Q: What does HSE06 give for a rhombohedral Al2PAs(11-20) slab in R3m (thickness t = 9.9 Å)?
A: The calculated band gap is 1.49 eV.